Computed values

Ti₃Nb₃Ge₂Si [P31m] by r²SCAN -> density of states within about 0.4 eV of the Fermi level 0.752 states/eV per atom
Ge₂Sb₂SeTe₄ [Cm], (0 1 0)-oriented surface, d_slab = 11.8 Å by PBEsol -> electron affinity 4.09 eV
Zr2TiZn3 [P4/mmm], (101) surface, 9.2 Å film by HISS (remark: doubtful: it includes the strain energy of another functional's geometry) -> surface energy 2.13 J/m2
ordered In₀.₇₅Ga₀.₂₅Te₀.₂₅Se₀.₇₅ [Pm] by r²SCAN+D3(BJ) -> hole mass (harmonic mean over directions) 0.235 m_e
BeCd₄Te₅ [Imm2], (1 0 0)-oriented surface, d_slab = 4.4 Å by r²SCAN -> electron affinity 3.13 eV
CoCuSn₄ [P4/mmm] by LDA -> density of states within about 0.2 eV of the Fermi level 0.459 states/eV per atom
La₃In₂ [Immm], (0 1 0)-oriented surface, d_slab = 11.1 Å by HSE06 (remark: doubtful: it includes the strain energy of another functional's geometry) -> surface energy 0.99 J/m2
Mo₂GaC MAX phase, Mo-site Ta, 1/16 substitution by r²SCAN -> density of states within about 0.4 eV of the Fermi level 0.548 states/eV per atom
high-pressure UO₃, O-site P (site 1 of 3), 1/24 substitution by r²SCAN -> net spin moment of the cell 1 μB, largest spin moment on one atom 0.749 μB
double perovskite Sc₂MnNiO₆, (0 1 0)-oriented surface, d_slab = 5.3 Å by r²SCAN+rVV10 (remark: not the ground state) -> largest spin moment on one atom 2.506 μB
Ba₃PAs [Cmmm], As-site Sn (4-fold site), 1/6 substitution by r²SCAN -> lattice constant a 10.87 Å, lattice constant b 16.03 Å, lattice constant c 4.542 Å, mean distance from the doped site to its 4 nearest neighbours 3.435 Å, change in volume per atom 1.359 %
La₂TiZnBi₂O₂ [P4̄m2] by PBEsol -> volume 21.6 Å³/atom
Sc₅Si₂Te₂ [Cmce], (0 0 1)-oriented surface, d_slab = 10.8 Å by PBEsol -> work function 2.94 eV
CsLuTe₂ [P6₃/mmc] by PBEsol -> lowest optical phonon at the zone centre (negative if imaginary) 26.09 cm⁻¹
La₃Au₈Al₃ [P1̄], neutral La vacancy defect (8-fold site), 28-atom supercell by r²SCAN -> density of states within about 0.4 eV of the Fermi level 0.472 states/eV per atom
ScZrP2 [P4/mmm], (110) surface, 7.9 Å film by LDA+SOC (remark: doubtful: it includes the strain energy of another functional's geometry) -> surface energy 0.99 J/m2
Au₄AlP₁₀ [R3m], neutral P vacancy defect (site 3 of 4), 30-site supercell, all Δμ = 0 relative to the elemental phases by PET-OMAD-S (machine-learned potential) -> formation energy 1.49 eV
MnFe₂Ge [F4̄3m] by r²SCAN -> density of states within about 0.2 eV of the Fermi level 0.568 states/eV per atom, mean Fermi velocity 4.101 10⁵ m/s, spin polarisation near the Fermi level -32.77 %, largest spin moment on one atom 3.440 μB
Cs₅AuO₂Se [P4/mmm], Au-site Zn, 1/4 substitution by r²SCAN (remark: doubtful: the moment doesn't fit the electron count, so bands are partly filled on this k-mesh) -> net spin moment of the cell 0.755 μB, largest spin moment on one atom 0.011 μB
B2 RuAl [Pm3̄m], Ru-site Gd, doped with 25% gadolinium by LDA -> density of states within about 0.4 eV of the Fermi level 0.546 states/eV per atom, spin polarisation near the Fermi level -1.46 %, net spin moment of the cell 7.331 μB, largest spin moment on one atom 6.941 μB
YMn2Ge2 [I4/mmm], neutral Y vacancy, 25-atom cell by PBEsol+DMFT -> largest lasting moment of a d shell in the paramagnet 3.245 μB, largest instantaneous moment of a d shell 3.469 μB
Y₂ScAg [P4/mmm], Sc-site Ta, 1/8 substitution by HSE06 -> substitution energy 0.65 eV
Sc3Te4 [Cmmm], V substituting for Sc (site 1 of 2), 1 in 12 by r²SCAN -> density of states within about 0.4 eV of the Fermi level 0.354 states/eV per atom, spin polarisation near the Fermi level -0.32 %, net spin moment of the cell 2.712 μB, largest spin moment on one atom 2.653 μB
Ca₃Cu₄Si₂ [C2/m] by HISS -> density of states within about 0.4 eV of the Fermi level 0.306 states/eV per atom
Ti₂Ga [Cmcm], (0 0 1)-oriented surface, d_slab = 6.8 Å by r²SCAN+SOC -> work function 4.34 eV
PbClBr [Pnma] by r²SCAN -> calculated widest gap near the Fermi level 3.911 eV, calculated gap between filled and empty levels 3.911 eV
ScTiPd₂ [P4/mmm] by r²SCAN -> density of states within about 0.2 eV of the Fermi level 1.035 states/eV per atom, mean Fermi velocity 3.435 10⁵ m/s
CrMn2SbO6 [P21/c], neutral Sb vacancy, 40-atom cell by HSE06 (remark: not the ground state) -> calculated widest gap near the Fermi level 1.259 eV, calculated gap between filled and empty levels 0.000 eV, net spin moment of the cell 47 μB, largest spin moment on one atom 4.572 μB
ordered Ta₀.₅Nb₀.₅Mo [P4/mmm] by vdW-DF3-opt1 -> density of states within about 0.4 eV of the Fermi level 0.707 states/eV per atom
MnAuZn2 [I-4m2], (100) surface, 4.0 Å film by PBEsol (remark: doubtful) -> spin polarisation near the Fermi level -37.48 %
Sr₂Cu [C2/m], (0 1 0)-oriented surface, d_slab = 6.4 Å by vdW-DF3-opt2 (remark: doubtful: it includes the strain energy of another functional's geometry) -> surface energy 0.58 J/m2
L21 Co₂FeSi, Co-site Na, 1/16 substitution by r²SCAN -> substitution energy 3.83 eV